{"compound": "A15 Ta3Au", "space_group": "Pm-3n", "method": "optB88-vdW", "mean density of states in a window of roughly ±0.2 eV centred on EF [states/eV per atom]": 1.482}
{"compound": "Ag2PtCu2Al3", "space_group": "Cmm2", "method": "PBEsol", "mean density of states in a window of roughly ±0.2 eV centred on EF [states/eV per atom]": 0.300, "G_VRH [GPa]": 35.11, "Young's modulus (Voigt–Reuss–Hill average) [GPa]": 96.93, "Poisson's ratio from the Hill-averaged bulk and shear moduli": 0.381, "vL (polycrystal) [km/s]": 4.530, "polycrystalline transverse sound velocity [km/s]": 1.989}
{"compound": "CrB-type CaSi", "space_group": "Cmcm", "system": "-1% uniaxial strain along [100]", "method": "HSE06", "mean density of states in a window of roughly ±0.2 eV centred on EF [states/eV per atom]": 0.333, "mean Fermi velocity ⟨vF⟩ [10⁵ m/s]": 4.387, "total energy per atom referenced to zero strain [meV/atom]": 0.700, "tension-positive uniaxial stress [GPa]": -0.935}
{"compound": "ScPdSi", "space_group": "P-62m", "method": "HSE06", "mean density of states in a window of roughly ±0.2 eV centred on EF [states/eV per atom]": 0.433}